Simulation summary

[GW (G0W0 from HSE06)] orthorhombic YTeBr [No. 59], under biaxial strain of +1% in the (001) plane: calculated band gap = 2.70 eV
[DFT-r2SCAN] trigonal In3NPAs [No. 156], external pressure of 1 GPa: density of states within about 0.2 eV of the Fermi energy = 0.098 states/eV per atom
[DFT-HSE06] hexagonal TaB2 (remark: without LO-TO splitting): highest phonon wavenumber at q = 0 (without LO–TO splitting) = 807 cm-1
[PET-MAD-S 1.6 (machine-learned potential)] tetragonal HfTi2Mg [No. 123]: cell volume per atom = 19.5 Å³/atom
[MS2] zinc-blende GaN [F-43m]: calculated band gap = 1.83 eV [observed: band gap = 3.3 eV (zincblende, 0 K, direct)]
[HSE06+BSE] trigonal Li2SrO2 [No. 164]: binding energy of the first direct exciton = 0.624 eV, EX (lowest bright state) = 5.392 eV, n(589 nm) with excitonic effects = 1.952
[DFT-PBEsol] orthorhombic KO8 [No. 22]: density of states within about 0.2 eV of the Fermi energy = 0.409 states/eV per atom
[r²SCAN+D3(BJ)-ATM] orthorhombic CsZnI3 [No. 36] (remark: doubtful): reciprocal of the direction-averaged inverse hole effective mass = 0.983 m_e
[rVV10] TaF4 [I4/mmm], -3% biaxial strain in the (001) plane: cell volume per atom = 12.4 Å³/atom
[HSEsol] trigonal TaPd2P2 [No. 164]: calculated band gap = 0.00 eV
[DFT-PBEsol] hexagonal SrZnOTe [No. 186] (remark: without LO-TO splitting): highest phonon wavenumber at q = 0 (without LO–TO splitting) = 568 cm-1
[DFT-PBEsol] trigonal TiTa3C2P2 [No. 156], fixed TiV3C2P2 cell: density of states within about 0.2 eV of the Fermi energy = 0.228 states/eV per atom